1. bare TiN(100), reaction MoCl5 → MoCl4* + Cl* at a full inhibitor layer of octylphosphonic acid (bound by OctPO3H2 → PC8H18O3* + ½ H2; 5.0 per nm²), 1.78 nm² cell: r2SCAN+rVV10 (remark: an unconfirmed saddle) transition-state Bader charge of the reacting Ti atom 1.92 e, transition-state Bader charge of the reacting Mo atom 1.73 e, transition-state Bader charge of the reacting Cl atom -0.70 e